First-principles data

With r²SCAN, we obtain for a Si dangling bond (backed by two Si and one Ge) with added OH near the interface of HfO2/SiO2 on Si0.5Ge0.5(001) strained to Si (0.6 Å into the Si0.5Ge0.5 from interface 1, the upper (001) face of Si0.5Ge0.5 against SiO2) (remark: one site in one model; the site was built around H, so may be tight; a lower structure may be missing; its depth differs with its charge; not checked against measurements) a ΔE_pass vs. O2 and H2 molecules, Fermi level at the Si0.5Ge0.5 midgap (exothermic < 0) of -4.15 eV and a passivation ΔE (exothermic negative) for reaction with H2O giving off 1/2 H2, Fermi level at gap center of Si0.5Ge0.5 of -1.67 eV.
With HSE, we obtain for a Si dangling bond (backed by three O) with added OH near the interface of SiO2 on Si(001) (model 2) (at a depth of 2.6 Å in amorphous SiO2 from interface 1) (remark: one site in one model; the site was built around H, so may be tight; a lower structure may be missing; its depth differs with its charge; not checked against measurements) a passivation energy relative to molecular O2 and H2, E_F at Si mid-gap, negative when exothermic of -5.51 eV and a H2O passivation energy E_pass with 1/2 H2 evolved (E_F = E_v + E_g/2 of Si, exothermic if negative) of -2.89 eV.
Calculations on a Si dangling bond (backed by two Si and one O) with added OH near the interface of HfO2/SiO2 on Si(001) (0.5 Å into the silicon from its lower (001) interface with SiO2 (interface 4)) with r²SCAN (remark: one site in one model; the site was built around H, so may be tight; a lower structure may be missing; not checked against measurements) yield a passivation energy relative to molecular O2 and H2, E_F at Si mid-gap, negative when exothermic of -4.81 eV and a H2O passivation energy E_pass with 1/2 H2 evolved (E_F = E_v + E_g/2 of Si, exothermic if negative) of -2.32 eV.